DFT-r2SCAN gives CoMn [Imma, no. 74] a λ_dip (reflectance) of 580 nm and a reflectance R(λ_dip) of 46 %.
DFT-r2SCAN predicts that Ga4Rh3Sr2Zn [P-4m2, no. 115] has a λ_dip (reflectance) of 550 nm and a reflectance R(λ_dip) of 53 %.
DFT-r2SCAN predicts that Mn2GaSe4 [Fd-3m] has a λ_dip (reflectance) of 670 nm and a reflectance R(λ_dip) of 17 %.
DFT-r2SCAN gives Ag2CaLa [Fm-3m, no. 225] a λ_dip (reflectance) of 630 nm and a reflectance R(λ_dip) of 37 %.
DFT-r2SCAN gives Ba2CuGa3Zn4 [P-4m2, no. 115] a λ_dip (reflectance) of 420 nm and a reflectance R(λ_dip) of 50 %.
DFT-r2SCAN gives CuGaSr [P2_13, no. 198] a λ_dip (reflectance) of 610 nm and a reflectance R(λ_dip) of 58 %.
DFT-r2SCAN gives YbPd2Si2 [I4/mmm] a λ_dip (reflectance) of 390 nm and a reflectance R(λ_dip) of 31 %.
DFT-r2SCAN predicts that Ba3BiZn3 [P6_3/m, no. 176] has a λ_dip (reflectance) of 580 nm and a reflectance R(λ_dip) of 43 %.